Calculated properties

tetragonal ordered Sn0.125Si0.875 (P-4m2), on the lattice of GeSi7; PBEsol; Hill shear modulus 50.97 GPa; E_Hill 132.1 GPa; C11 179.3 GPa; C12 62.77 GPa; C13 82.53 GPa; C33 155.6 GPa
tetragonal Ca1 Mg1 Sb2 (I4/mmm); r²SCAN; Hill shear modulus 27.50 GPa; E_Hill 67.07 GPa; C11 92.04 GPa; C12 29.72 GPa; C13 14.15 GPa; C33 66.61 GPa